Computed values

At the SevenNet-0 (machine-learned potential) level, Sr2HfTiO6 in Pmm2 (+2.4% (001) biaxial strain) shows an E(ε) − E(0) of 14.80 meV atom⁻¹ and an average in-plane stress (σxx + σyy)/2 (tensile > 0) of 7.215 GPa.
At the WC level, rhombohedral KNbO3 in R3m (at 2 GPa) shows a calculated direct gap Eg,dir of 2.733 eV.
At the PBEsol level, NiZn in P4/mmm (cell parameters taken from PdZn) shows a ⟨dNN⟩ of 2.627 angstrom and a ⟨d⟩ from the Ni site to its 12 NNs of 2.707 angstrom.
According to PBE+D3(BJ), cubic Rb2SnI6 (remark: doubtful: the gap is so narrow that the bands may be crossed or inverted) has a calculated band gap of 0.1 eV.
At the PBEsol level, Pt3NiSi4 in Pm (+2% (001) biaxial strain) shows a volume per atom of 14 Å³/atom.
According to r²SCAN, Ta3VO8 in P2/m (+2% (001) biaxial strain) (remark: doubtful: the cell isn't fully relaxed) has a volume per atom of 12 Å³/atom.
According to CHGNet 0.3.0 (machine-learned potential), Ag2Cu3AuSn2 in Pm (-0.5% biaxial strain in the (001) plane) (remark: doubtful: it relaxed to a cell whose proportions differ from the given one's by over 8%) has a volume per atom of 17 Å³/atom.
At the PBEsol level, MoWAl2N4 in P3m1 (-1.5% axial strain in the [0001] direction) shows a mean transverse normal strain of 0.530 %.